According to PBEsol, Ga₄BAs₅ in R3m, no. 160 (under uniaxial strain of +1% in the [112̄0] direction) has an energy relative to the unstrained structure of 0.664 meV atom⁻¹ and an axial stress under uniaxial loading (tensile positive) of 1.051 GPa.
According to OFR2, YHOSe in P2₁/m, no. 11 has a mean atomic volume of 16.3 Å3/atom.
At the SevenNet-l3i5 (machine-learned potential) level, LiCuF₂ in R3̄m, no. 166 shows a heat of formation of -2.08 eV atom⁻¹.
At the LDA (VWN) level, Hf₂PdAl₃ in R3̄m, no. 166 (in the unit cell of Hf₂NiAl₃) shows a mean density of states in a window of roughly ±0.2 eV centred on E_F of 0.898 states/eV per atom.